At the DFT-r2SCAN level, silicon replacing yttrium (SiY) in C-type yttrium oxide (Y site with O coordination number 6 and average bond distance 2.28 Å, supercell moment 1 μB for charge 0, 0 μB for charge -1, metastable atomic arrangement for charge -1) (remark: one charge is never the lowest (negative U); one charge would lose its carrier to a band) shows a mass-weighted atomic displacement between the relaxed 0 and -1 charge states of 2.28 amu^½ Å and a maximum atomic displacement between charge states 0 and -1 of 0.13 angstrom.

According to DFT-r2SCAN, Os on Ga's site in β-Ga2O3 (C2/m) (on the Ga site with 6 O neighbours at a mean 2.00 Å, net spin 3 μB at charge +2 and 2 μB at charge +1) has a mass-weighted atomic displacement between the relaxed +2 and +1 charge states of 1.47 amu^½ Å and a maximum atomic displacement between charge states +2 and +1 of 0.10 angstrom.